Computed values

AgCu2GaTe4 [I-42m] | r2SCAN | unit-cell edge length a 6.101 Å | lattice constant c 11.83 Å | density 6.147 g/cm3 | mean nearest-neighbor separation 2.585 Å | minimum first-shell distance around Te 2.553 Å | longest Te bond length in the first coordination shell 2.729 Å
BaSr2Ca3O6 [C2] | HSE06 | formation energy from the elements -2.65 eV/atom
C13H17Br2N5O2Pt [P-1] | BEEF-vdW (remark: doubtful: it includes the strain energy of another functional's geometry) | formation energy from the elements -0.18 eV/atom
Ta3Nb2CrC6 [P3m1] | PBEsol+SOC | net magnetic moment μ 0.13 μB per atom
Mo2Au [I4/mmm], at 20 GPa | mBEEF | volume per atom 14.6 A^3/atom
MgGa6Al [P4/mmm], at 5 GPa | HSE06 | computed energy gap 0.00 eV
PbSnTe2 [P21/m] | LDA | computed E_g^dir 0.245 eV
NiPbH6 [R-3m], +2.4% biaxial strain in the (10-10) plane | r2SCAN | strain energy 2.383 meV atom⁻¹ | average in-plane stress (tensile positive) 1.922 GPa